r²SCAN gives Cu diffusion along the Σ13 (510)[001] symmetric tilt grain boundary in fcc Al (remark: this method missed its lab check) a Cu_Al–V_Al pair migration barrier along [001] of 0.87 eV, a Cu_Al–V_Al pair migration barrier along [1-50] of 1.44 eV and a diffusion barrier of the Cu interstitial or interstitialcy along [001] of 0.39 eV.
LAK on r²SCAN geometries predicts that InSb (F-43m) with Si on 3.12% of the Sb sites (4.5×10²⁰ cm⁻³) (periodic array of neutral dopants, at the undoped r2SCAN+rVV10 lattice, no spin-orbit coupling) (remark: the same calculation in HSE06 missed its lab check) has a calculated hole-induced band gap change in the pristine host (jellium model, equal carrier density) of -0.002 eV, an optical bandgap increase of the undoped host with as many holes in a homogeneous neutralizing background of 0.397 eV, an optical mass of the pristine host at the same hole density with compensating jellium of 0.381 m₀ and an unscreened plasma energy of the pristine host with as many holes and a uniform compensating background charge of 1.28 eV.
r²SCAN with semicore states gives an O atom (bonded to 3 Ga at 1.86 to 1.97 Å) in amorphous In-Ga mixed oxide with a molar In-to-Ga ratio of 1:1 (defect-free, quenched sample 6) (remark: such values missed their lab check; a learned potential made the glass) a ¹⁷O C_Q of 5.23 MHz.
r²SCAN + harmonic transition-state theory predicts that a Ga dangling bond (backed by three N) near the interface of SiO2 on the polar faces of Al0.25Ga0.75N (0.6 Å into the Al0.25Ga0.75N from interface 1, the metal face, (0001), of Al0.25Ga0.75N against SiO2, total charge 0, reaction: among the atoms of Ga-H + HF, a step that breaks Ga-H and F-H and forms Al-F and H-H) (remark: one path at one site in one model; a more direct path may be much lower; an end point may not be fully relaxed; only H's modes are counted; no tunnelling; not checked against measurements) has a reverse H/D kinetic isotope effect at 125 °C of 1.8 and a reverse H/D kinetic isotope effect at 400 °C of 1.5.
PBEsol ΔSCF on r²SCAN+rVV10 geometries gives a surface Ta atom (bonded to 5 N, and to O of the adsorbate; 0.5 Å below the adsorbate-free surface's top heavy atom; one of 4 alike) beside intact adsorbed Ti(OiPr)4 on distorted, bare (100) slab of cubic TaN (coverage 0.65 per nm²) (remark: its lab check passed, but had no case like this; the thin slab distorts; the surface is metastable, as it has a lower form; the slab is probably too thin, so it may be 0.4 eV off; its calibration, in a metal, may not carry over) a Ta 4f7/2 BE (vs. EF, one-point calibration to experiment) of 23.79 eV.
r²SCAN ΔSCF on r²SCAN+rVV10 geometries gives a surface Ge atom (bonded to 3 Ge, and to Al of the adsorbate; 0.2 Å below the adsorbate-free surface's top heavy atom) beside intact adsorbed AlEt3 on bare Ge(100), with buckled dimers (p(2×2)) (coverage 0.78 per nm²) (remark: its lab check passed, but had no case like this; a 3p hole stands in for the 3d one; at best metastable, as a reacted form is lower) a Ge 3d5/2 core ionization energy (relative to the vacuum level of the surface with no adsorbate, calibrated using one experimental peak) of 33.41 eV, a Ge 3d5/2 relative binding energy (substrate line set to zero) of -0.39 eV, an initial-state term of ΔEB(Ge 3d5/2) relative to the substrate line of -0.42 eV and a final-state relaxation term in BE(Ge 3d5/2) − BE(substrate Ge 3d5/2) of 0.03 eV.
r²SCAN+rVV10 with HSE06 band edges predicts that an argon interstitial defect in orthorhombic diantimony triselenide (space group Pnma) (with the pure elements as reservoirs) (remark: a lower state may be missing; not converged with the cell's size; not checked against measurements) has a ΔHf (EF = E_VBM + Eg/2) of 1.56 eV and a defect charge state q (EF at midgap) of 0.00 e.
r²SCAN predicts that the recoil ejection of ZrBr3 from the surface of m-ZrO2(-111) (bare, then O exchanged for 2 Br, 6.8/nm²) (kick along the outward normal to the group ZrBr3 as a whole, which has 3 Zr-Br bonds to the surface and whose Zr lies 2.12 Å below the highest atom, 1.33 nm² cell at 0 K) has a ⟨d(Zr-Br)⟩ to the surface before the kick of 2.95 angstrom, a mean Zr–Br bond distance within the group prior to the kick of 2.48 angstrom, a net Bader (AIM) charge on the group in the pre-recoil state of 0.69 e, a net Bader charge of the kicked zirconium atom prior to recoil of 2.17 e and an average Bader charge on the bonded Br neighbours prior to recoil of -0.65 e.
HISS predicts that a single H trapped at an O vacancy in amorphous In–Sc–O with an In:Sc cation ratio of 5:1 (mean over sites) (remark: a learned potential made the glass; not checked against measurements; some of its traps are shallow in r2SCAN, and may ionise in a larger cell; leaves out sites that trap nothing; at some sites another trap is over 1 eV lower) has a (+/-) charge transition level below the CBM of -0.57 eV and an EC − ε(+1/-1) after any downhill hop in each charge state of -0.68 eV.
HSE gives a palladium-on-titanium substitution in rutile titanium(IV) oxide (space group P4_2/mnm) (charge -1, spin 1/2, about D2h symmetry, nucleus: O with 2 Ti at 1.86 to 1.87 Å and 1 Pd at 2.11 Å, 2.11 Å from the atom with the most spin, mean of 2 alike) a p-projected spin magnetization within the atom's PAW sphere of 0.052 electrons.
HSE predicts that Cd on Si's site in ZrSiO4 (space group I41/amd) (with the pure elements as reservoirs) (remark: not checked against measurements) has a ΔHf (EF = E_VBM + Eg/2) of 9.02 eV, a defect charge state q (EF at midgap) of -2 e, a formation energy in the +2 charge state with the Fermi level at the valence band maximum of 8.71 eV, a formation energy in the +1 charge state with the Fermi level at the valence band maximum of 9.55 eV and a formation energy in the -2 charge state with the Fermi level at the valence band maximum of 15.48 eV.
RPBE//rev-vdW-DF2 predicts that the reaction 3 Rh(acac)3(g) + 4/3 Si3H8(g) → Rh3Si4(s) + 9 CH3CCH(g) + 9 CH2CO(g) + 5/6 H2(g) + 9 H2O(g) (acac: acetylacetonate) (remark: this method missed its lab check, putting depositions too far uphill) has a ZPE-uncorrected reaction energy (electronic energies only) of 16.21 eV, a free energy of reaction, ΔGr, at 200 °C and a partial pressure of 1 bar for each gas of -3.98 eV, a free energy of reaction, ΔGr, at 300 °C and a partial pressure of 1 bar for each gas of -7.84 eV and a free energy of reaction, ΔGr, at 400 °C and a partial pressure of 1 bar for each gas of -11.66 eV.
DD-r²SCAN + one-dimensional multiphonon theory with HSE06 coupling predicts that the complex formed by an oxygen-site vacancy and an oxygen-site vacancy in α-quartz silicon(IV) oxide (net spin 0 μB at charge 0 and 1 μB at charge -1, in a metastable form at charge 0) (remark: such values missed their lab check badly, and real capture can be far faster) has a direct multiphonon electron capture cross-section at 300 K, charge state 0 of 1.2e-14 cm².
CCSD(T)//ωB97X-D3(BJ) predicts that the reaction of SiHCl3 with CH3CH2OH to form SiCl3OCH2CH3 and H2 in the gas phase (remark: the same calculation in ωB97M-V missed its lab check on activation energies) has an activation enthalpy ΔH‡ at 298 K for the singlet pathway from isolated reactants of 117.5 kJ/mol.
r²SCAN molecular dynamics predicts that the recoil ejection of HfS from the surface of initially bare monoclinic HfO2(-111), then modified (O replaced by S: 6.9 per nm²) (kick along the outward normal to the group HfS as a whole with ligands that it shared with its neighbours, which has 4 Hf-S and 1 S-Hf bonds to the surface and whose Hf lies 1.21 Å below the highest atom, 1.31 nm² cell at 0 K, one trajectory after a recoil of 16.34 eV, the departing fragment being the kicked atoms with any ligands that hung on them, less any that have broken away) has a drag-back force on the escaping fragment at 14.63 fs of 4.22 eV/Å, a drag-back force on the escaping fragment at 29.33 fs of 3.32 eV/Å, a drag-back force on the escaping fragment at 44.66 fs of 2.88 eV/Å, a drag-back force on the escaping fragment at 58.15 fs of 2.95 eV/Å, a drag-back force on the escaping fragment at 75.43 fs of 3.62 eV/Å and a drag-back force on the escaping fragment at 96.43 fs of 4.74 eV/Å.
PBE0-D3(BJ)/SMD//B3LYP-D4 predicts that the breaking of the Si–O bond by aqueous HF plus H3O⁺ in a Si(OH)3-OSi(NH2)3 cluster representing silicon oxynitride (3 further explicit waters, etchant at 1 mol/L, its parts already together, an alternative to the lowest path found, associative path) (remark: this method missed its lab check) has a maximum Gibbs energy rise from the reactants or any minimum to a later transition state at 25 °C of 42.4 kJ/mol.
harmonic transition-state theory on rev-vdW-DF2 gives the decomposition of NH3* to NH2* + H* over Ir(211) in the presence of coadsorbed cyclopentadienyl (Cp) at 1.6 nm⁻² (1.82 nm² cell) (remark: this method missed its lab check on clean surfaces' barriers) a log10 k_fwd (s⁻¹) at 200 °C of 4.4, a log10 k_fwd (s⁻¹) at 300 °C of 5.9, a log10 k_fwd (s⁻¹) at 400 °C of 6.9 and a log10 of the backward rate constant in site⁻¹ s⁻¹ at 300 °C and unit coverages of -0.4.
HSE gives Cl_O in amorphous In-Ga-Zn-O (In:Ga:Zn = 10:1:1) (remark: a learned potential made the glass; not checked against measurements; the sites that gave a value needn't be typical) a standard deviation σ of the site-resolved reaction energies for filling oxygen vacancies of charge 0 from ½Cl2 to give defects of charge +1 with the Fermi level at the bottom of the conduction band of 0.94 eV and a standard deviation σ of the site-resolved reaction energies for filling oxygen vacancies of charge +2 from ½Cl2 to give defects of charge +1 with the Fermi level at the bottom of the conduction band of 0.28 eV.
HISS predicts that a Si vacancy near the SiO2/Si0.5Ge0.5(001) interface (Si0.5Ge0.5 strained to Si) (7.9 Å into the Si0.5Ge0.5 from interface 1, at a site bonded to 2 Ge + 2 Si, Fermi level at the VBM of Si0.5Ge0.5, against Si) (remark: one site in one model; not checked against measurements) has an E_form(q = 0) of 3.83 eV, an E_form(q = -1) of 4.30 eV and an E_form(q = -2) of 5.08 eV.
r²SCAN ΔSCF on r²SCAN+rVV10 geometries predicts that an N atom (bonded to 2 C, and to 2 Ta of the surface) of intact adsorbed pyridine on Ta(110) (clean surface) (coverage 0.81 per nm²) (remark: its lab check passed, but had no case like this) has a N 1s BE (vs. EF, one-point calibration to experiment) of 398.60 eV.
HSE06//r²SCAN+rVV10 predicts that the removal of one surface atom as H2O(g) on initially clean monoclinic WO3(001) with 3.7 HF per nm² adsorbed (1.08 nm² cell) (remark: not checked against measurements; an upper bound) has a lowest removal energy found among the sites, with any ligands supplied by the surface of 0.98 eV.
r²SCAN-D4/SMD//B3LYP-D4 gives the aqueous cleavage of the Si-O bond of Si(OH)3-OSi(OSiH3)3 (a cluster model of SiO2) by H3PO4 (3 further explicit waters, etchant at 1 mol/L, an alternative to the lowest path found, associative path) (remark: this method missed its lab check) a maximum Gibbs energy rise from the reactants or any minimum to a later transition state at 25 °C of 59.6 kJ/mol.
r²SCAN+rVV10 predicts that fluorinated ZnO(10-10) (wurtzite, rearranged, with F) following O → 2 F substitution at 4.5 sites/nm² (1.34 nm² cell) (remark: a rebuilt layer, which a real surface needn't reach) has a change in vacuum level on surface modification, aligned to the potential in the slab interior of -0.06 eV.
G0W0@ωB97X-D3(BJ)//ωB97X-D3(BJ) gives gaseous Fe(CO)3(py) (name: tricarbonyl(pyridine)iron) (remark: not checked against measurements) a binding energy of occupied level 13 counted down from the HOMO, degenerate levels counted once of 14.6 eV, a binding energy of occupied level 14 counted down from the HOMO, degenerate levels counted once of 14.8 eV, a binding energy of occupied level 15 counted down from the HOMO, degenerate levels counted once of 14.9 eV, a binding energy of occupied level 16 counted down from the HOMO, degenerate levels counted once of 15.1 eV, a binding energy of occupied level 17 counted down from the HOMO, degenerate levels counted once of 15.5 eV and a binding energy of occupied level 18 counted down from the HOMO, degenerate levels counted once of 15.9 eV.
HSE predicts that an Al atom (bonded to 1 F at 1.77 Å, 4 O at 1.94 to 2.29 Å and 1 As at 2.58 Å; bonded to the added F; 1.3 Å into the amorphous Al2O3 from the interface) at an As dangling bond (backed by one Al, one Ga and one In) with added F (charge -2; 0.1 Å into the In0.5Ga0.5As from the interface) in a stack of overlayer of Al2O3 on (001)-oriented In0.5Ga0.5As terminated by arsenic atoms (remark: one small model of the interface; the alloy is an ordered stand-in; the passivant doesn't stay bonded at the defect; the defect has rebonded away from its first site) has an IAO partial charge on Al in the ground state of 1.13 e.
PBEsol on HSE06 geometries gives the complex formed by a lanthanum-on-hafnium substitution and an oxygen-site vacancy in hafnium zirconate (space group Pc) (polar orthorhombic phase, Hf and Zr in alternate (001) planes, charge +2, spin 1/2, on the O site with 2 Hf and 1 Zr at a mean 2.11 Å, about C1 symmetry, nucleus: Zr with 7 O at 2.05 to 2.23 Å, 3.16 Å from the atom with the most spin) (remark: the defect's images may have set the spin's place; the isotropic part is numerically unsure by about 3 MHz; the isotropic part lacks core polarization) an isotropic component of the ⁹¹Zr hyperfine tensor of 3.32 MHz.
r²SCAN gives the complex formed by an arsenic-on-nitrogen substitution and a fluorine-on-nitrogen substitution in wurtzite gallium mononitride (net spin 0 μB at charge +2 and 1 μB at charge +1, in a metastable form at charge +2) (remark: one charge is never the lowest (negative U); from an extrapolated curve; such barriers missed their lab check, and real ones can be far lower) an Eb,n (classical, CC diagram, q = +2 before capture) of 0.10 eV, a Marcus-theory energy barrier to electron capture, initial charge +2 of 0.10 eV and a non-radiative hole-capture barrier by Marcus theory, starting from charge state +1 of 0.07 eV.
RPBE on rescaled PBEsol geometries gives (100) cleavage through a layer of substitutional As on Fe sites in elemental iron (space group Im-3m) (3.22 As per nm² or 1 per 4 primitive cells of the plane, neutral cell, cut between atomic planes 1.39 Å apart) (remark: not checked against measurements) a rigid ΔW_sep per As atom (doped minus pure crystal) of -1.50 eV, a maximum traction under rigid separation (estimated at the PBEsol peak-traction opening) of 25.7 GPa and a relative change in maximum cleavage stress compared with the pristine crystal, estimated at the PBEsol peak-stress separation of -14.8 %.
HSE predicts that the complex formed by a substitutional platinum atom and a substitutional tin atom in c-elemental silicon (charge +1, spin 1/2, about Cs symmetry, nucleus: Si with 3 Si at 2.33 to 2.36 Å and 1 Sn at 2.55 Å, 6.22 Å from the atom with the most spin) (remark: the isotropic part lacks core polarization) has an isotropic part of the ²⁹Si hyperfine tensor of -10.5 MHz and a ²⁹Si anisotropic hyperfine parameter b (with A∥ = a + 2b) of -4.58 MHz.
rev-vdW-DF2//r²SCAN+rVV10 gives the reaction Cl(g) → Cl(surface) on pristine CoSi2(111) slab with Si-Co-Si trilayer termination after Cl adsorption at 3.6 per nm² (1.10 nm² cell) (remark: not checked against measurements) a mean energy of reaction for building up this coverage from zero of -3.33 eV.
HSE gives the complex formed by a gallium-on-aluminum substitution and a magnesium-on-aluminum substitution in theta-aluminum(III) oxide (charge +1, spin 1, on the Al site with 4 O at a mean 1.77 Å and the Al site with 6 O at a mean 1.93 Å, about C1 symmetry, nucleus: O with 2 Al at 1.83 to 1.97 Å and 1 Mg at 2.12 Å, with the most spin) a p-projected spin magnetization within the atom's PAW sphere of 0.647 electrons.
harmonic transition-state theory on optB88-vdW//rev-vdW-DF2 gives the elementary step Rh(cyclo[C(CHCH3)CHCHCHCH])(CHD)* → Rh(CHD)* + cyclo[C(CHCH3)CHCHCHCH]* over Rh(100) (chd: 1,3-cyclohexadiene) (remark: the same calculation in rev-vdW-DF2 missed its lab check on barriers; a bond is so stretched that an adsorbate may be little more than its pieces; an adsorbate's ring lies on the surface, and has nearly left its metal; the barrier may be far too high, as the path may not begin at the reactant's lowest pose; the path may not begin at the reactant's pose; DFT didn't follow the whole path) a log10 k_fwd (s⁻¹) at 200 °C of 8.2, a log10 k_fwd (s⁻¹) at 300 °C of 9.0 and a log10 k_fwd (s⁻¹) at 400 °C of 9.6.